Computed values

According to HSE06, Ga_As near the interface of Al2O3-capped, cation-terminated In0.5Ga0.5As(001) (8.0 Å into the In0.5Ga0.5As from interface 1, the upper cation-terminated (001) face of In0.5Ga0.5As against Al2O3, site bonded to 2 Ga + 2 In) (remark: one site in one model; one charge is only metastable; this method missed its lab check; includes rebonding) has a vertical transition level relative to the valence band maximum of In0.5Ga0.5As, q = +1 → 0 of 0.16 eV, an E_relax after vertical transition (+1 → 0) of 0.25 eV and a mass-weighted displacement ΔQ between charge states +1 and 0 of 5.5 amu^½ Å.